compound	space group	system	method	remark	result
monoclinic ZrO$_{2}$	P2$_{1}$/c, monoclinic	nearest-neighbor Al$_\text{Zr}$–C$_\text{O}$ pair, charge +2, spin 1/2, on the O site with 3 Zr at a mean 2.09 Å, about C1 symmetry, nucleus: C with 2 O at 1.34 to 1.38 Å, 1 Al at 1.94 Å and 1 Zr at 2.63 Å, part of the defect and with the most spin	r2SCAN on HSE06 geometries	in a test radical the isotropic part was over 25% off the all-electron value	isotropic ¹³C hyperfine coupling a 101 MHz; axial ¹³C hyperfine coupling b (A∥ = a + 2b) 55.3 MHz
3C-SiC	F$\bar{4}$3m, cubic	Be$_\text{Si}$, 3C polytype, charge 0, spin 1, about C2v symmetry, nucleus: C with 4 Si at 1.89 to 1.90 Å, 3.0 Å from the atom with the most spin, mean of 2 alike	DD-PBE0 on HSE06 geometries	-	isotropic ¹³C hyperfine coupling a 4.93 MHz; axial ¹³C hyperfine coupling b (A∥ = a + 2b) 2.77 MHz; net spin on the atom (in its Voronoi cell) 0.050 electrons